Computed values

Q: What does DFT (r2SCAN) give for orthorhombic AgSCN in Pnnm?
A: The formation energy from the elements is 0.22 eV/atom.
When AgSCN (thiocyanate, C2/c) is measured, the formation enthalpy is 21 kcal/mol (298 K).